Calculated properties

| Formula | Case | Theory | Remark | log10(sr) at 300 °C, with sr the reactive sticking coefficient without blocking by the layer |
|---|---|---|---|---|
| reaction Mo((CH3)3CN)2Cl2* → Mo((CH3)3CN)Cl2* + (CH3)3CN* on Mo(110) precovered with 9.1 CO per nm² | 1.75 nm² surface supercell | harmonic transition-state theory on r²SCAN+rVV10//rev-vdW-DF2 | the same calculation in rev-vdW-DF2 missed its lab check on clean surfaces' barriers; the barrier may be far too high, as the path may not begin at the reactant's lowest pose; the surface itself rearranges; the layer rearranges into a higher form than its reference, and a lower one may exist; any barrier to entering the layer is left out; only an estimate, as no saddle converged; may be too fast, as any rise to the separated fragments isn't counted | 0.0 |